Within EAM (force field), Fe₂PtNi₄ in No. 44 is found to have a lowest Γ-point phonon frequency excluding acoustic modes (imaginary reported as negative) of 49.25 cm⁻¹.